Calculated properties

rhombohedral InCe3Rb3S8 (space group R-3m) by r2SCAN+rVV10 → E_f -1.81 eV per atom
monoclinic Pt8Pd2Ta (space group C2/m) by r²SCAN → interband part of Im ε(ω) at a photon energy of 3 eV 16, interband part of Im ε(ω) at a photon energy of 5 eV 6.3
Pr2Sc3Si4 (space group Pnma) by r²SCAN → average Bader charge of Pr 1.34 e, average Bader charge of Sc 1.48 e, average Bader charge of Si -1.78 e
MnWMoO6 (space group Pc) by r2SCAN+U → Mn 3d orbital occupancy per atom 5.1, band center ε_3d − E_VBM of occupied Mn states -2.52 eV, W 5d orbital occupancy per atom 3.0, band center ε_5d − E_VBM of occupied W states -5.79 eV, Mo 4d orbital occupancy per atom 3.7, band center ε_4d − E_VBM of occupied Mo states -3.93 eV